First-principles data

Within GGA-PBEsol, a Sb-for-Ge substitution in ordered TiSi₀.₇₅Ge₀.₂₅ (space group Fmmm, No. 69) (1-in-4 replacement) is found to have a ΔE_sub of 0.97 eV.